PBEsol gives cubic Al3Sc [Pm-3m, No. 221] (L1₂ structure, uniaxial deformation normal to (100) with the transverse lattice parameters held fixed) a true tensile stress σ at ε = 1.2% of 2.27 GPa, a true tensile stress σ at ε = 3% of 5.39 GPa, a true tensile stress σ at ε = 6% of 9.63 GPa, a true tensile stress σ at ε = 9% of 12.8 GPa and a true tensile stress σ at ε = 12% of 14.5 GPa.
RPBE//r²SCAN+rVV10 predicts that the etch step H2O2(g) → H2O (near the surface, with no covalent bond to it) + O (on the site's own Si and its neighbour Si), with the surface's Si-Si parted (the first reaction of H2O2 near the Si-Si back bond of (*Si)(*SiH)2SiF) on Si(110) with a monolayer of H (one on each outermost Si atom) (1.25 nm² surface cell) (remark: not checked against measurements) has an initial-state adsorption energy E_ad (negative for binding) of 0.08 eV and a product energy minus the sum of the isolated reactant energies of -4.19 eV.
HSE06 predicts that Zn on Hf's site near the interface of amorphous HfO2 on amorphous InGaZnO4 (1.3 Å into the amorphous HfO2 from interface 2, at a site bonded to 6 O) (remark: one site in one model; a metastable level; includes a wider rearrangement of the stack; involves a charge at which the stack's own anions bond to each other; this method missed its lab check; includes rebonding) has a vertical charge transition level above the VBM of amorphous InGaZnO4 (charge +1 → 0) of 3.05 eV, a Franck-Condon shift in the final state of the +1 → 0 charge transition of 1.53 eV, a vertical charge transition level above the VBM of amorphous InGaZnO4 (charge 0 → +1) of 0.37 eV, a Franck-Condon shift in the final state of the 0 → +1 charge transition of 1.15 eV and a mass-weighted distortion ΔQ (+1/0) of 5.0 amu^½ Å.
r²SCAN+rVV10//rev-vdW-DF2 gives MoBr4 adsorbed on Mo(110) precovered with 10.7 O per nm² (1.12 nm² cell) (remark: the same calculation in rev-vdW-DF2 missed its lab check on clean surfaces; a bond is so stretched that an adsorbate may be little more than its pieces; the layer rearranges into a higher form than its reference, and a lower one may exist; it may split as it lands; the layer has a lower arrangement that the search missed) a surface binding energy of the adsorbate, E_b (negative if bound) of -3.26 eV.
HSE06 on r²SCAN geometries gives a Ga atom (bonded to 5 O; 3.91 Å from the defect) at an O vacancy (charge 0; the missing O was bonded to 1 In and 2 Ga; nearest metals In at 1.6 Å, Ga at 1.7 Å, Ga at 2.4 Å, Ga at 3.2 Å and Ga at 3.7 Å) in amorphous In-Ga oxide (In:Ga = 1:2) (remark: such values missed their lab check; a learned potential made the glass) a C_Q(⁷¹Ga) of 17.5 MHz.
ωB97X-D3(BJ) gives the gas-phase ligand exchange Sc(N(CH3)2)3 + BH3 → ScH(N(CH3)2)2 + BH2N(CH3)2 a reaction entropy change ΔS at 298 K and a pressure of 1 bar of 12.9 J/(mol K) and a ΔZPVE from reactants to products of 7.4 kJ/mol.
PBEsol on HSE06 geometries predicts that a La–Ta defect pair (La_Hf–Ta_Hf) in orthorhombic HfO2 [Pca2_1, No. 29] (charge -3, spin 1/2, about C1 symmetry, nucleus: O with 4 Hf at 2.13 to 2.26 Å, 3.67 Å from the atom with the most spin) (remark: the electron may be partly the host's own) has a ¹⁷O hyperfine coupling (A_xx + A_yy + A_zz)/3 of -4.64 MHz, an axial component of the ¹⁷O hyperfine tensor, (A∥ − A_iso)/2 of -1.44 MHz, a ¹⁷O NQCC of -1.57 MHz and a Voronoi spin population of the atom of 0.022 electrons.
LAK on r²SCAN geometries gives an O atom (bonded to 3 Ga; 3.93 Å from the defect) at an O vacancy holding one H (charge -1; as H on metal; the missing O was bonded to 1 Ga and 2 Zn; nearest metals Zn at 1.2 Å, Zn at 1.8 Å, Ga at 1.9 Å, Zn at 3.3 Å and Ga at 3.8 Å) in low-density amorphous structure of InGaZnO4 at 5.53 grams per cubic centimetre (remark: such values missed their lab check; a learned potential made the glass; it may ionize in a larger cell; metals trap two of the electrons, and in HSE06 such forms are almost never as stable as charge +1) a ¹⁷O QCC (C_Q) of 3.84 MHz.
DD-PBE0 on HSE06 geometries gives a W–Y defect pair (W_Hf–Y_Hf) in HfZrO4 [Pc, No. 7] (polar orthorhombic phase, Hf and Zr in alternate (001) planes, charge -1, spin 1, about C1 symmetry, nucleus: Zr with 7 O at 2.04 to 2.31 Å, 3.43 Å from the atom with the most spin) (remark: not checked against measurements) a C_Q(⁹¹Zr) of -19.5 MHz.
RPBE//rev-vdW-DF2 gives Rh(cod)Cp adsorbed on Rh(211) precovered with 1.1 (Cp) per nm² (1.78 nm² cell, cod: 1,5-cyclooctadiene) (remark: the same calculation in rev-vdW-DF2 missed its lab check on clean surfaces) a formation energy (against Rh(cod)Cp(g)) of 1.36 eV and an adsorption energy penalty vs. the clean surface (positive = weaker binding) of 1.18 eV.
HSE06 ΔSCF on r²SCAN geometries predicts that a Ga atom (with a share of the trapped electrons; neighbours O at 1.89, 1.91 and 1.92 Å; nearest metal Ga at 2.55 Å; 1.58 Å from the defect) at an O vacancy holding one H (charge -1; as H on metal; the missing O was bonded to 3 Ga; nearest metals Ga at 1.6 Å, Ga at 1.7 Å, Ga at 2.2 Å, Zn at 3.3 Å and Ga at 3.5 Å) in amorphous ternary oxide containing gallium and zinc in a mole ratio of 2 to 1 (remark: not checked against measurements; a learned potential made the glass; metals trap two of the electrons; without the cell's charged background, about 0.2 eV higher per unit of positive charge) has a Ga 2p XPS binding energy shift vs. the mean over Ga atoms in the defect-free film of -0.47 eV.
r2SCAN gives CdSe [F-43m] (in tension along [100], other stresses relaxed) (remark: on a k-mesh that may miss the band edges) a theoretical E_gap (tensile strain = 0%) of 1.03 eV, a theoretical E_gap (tensile strain = 1%) of 1.01 eV, a theoretical E_gap (tensile strain = 2.5%) of 0.98 eV, a theoretical E_gap (tensile strain = 5%) of 0.92 eV, a theoretical E_gap (tensile strain = 7.5%) of 0.84 eV and a theoretical E_gap (tensile strain = 10%) of 0.76 eV.